Simulation summary

| formula | space group | system | theory | remark | surface energy γ [J/m^2] |
|---|---|---|---|---|---|
| (101) SrNi2Ga2 surface | I4/mmm, #139 | slab thickness = 11.5 Å | GGA-PBEsol | - | 1.08 |
| (010) Sr2Bi2O2Te3 surface | C2/m, #12 | slab thickness = 4.2 Å | vdW-DF2 | doubtful: it includes the strain energy of another functional's geometry | 0.38 |
| Ti4Co3 | P63/m | (0001) surface, 10.5 Å film | MS-B86bl | doubtful: it includes the strain energy of another functional's geometry | 2.31 |
| (100) LaIrZn surface | Pnma, #62 | slab thickness = 10.6 Å | GGA-PBEsol | - | 1.62 |
| (001) RuNi5 surface | Pmmn, #59 | slab thickness = 10.0 Å | HSE | doubtful: it includes the strain energy of another functional's geometry | 2.15 |
| (100) Cu2NiAsS4 surface | I-42m, #121 | slab thickness = 7.8 Å | r²SCAN | - | 0.56 |
| (110) BaMg3 surface | Fm-3m, #225 | slab thickness = 22.0 Å | HSE | doubtful: it includes the strain energy of another functional's geometry | 0.50 |
| (100) Cu2AlTeSe2 surface | Cmc21, #36 | slab thickness = 11.8 Å | vdW-DF2 | doubtful: it includes the strain energy of another functional's geometry | 0.36 |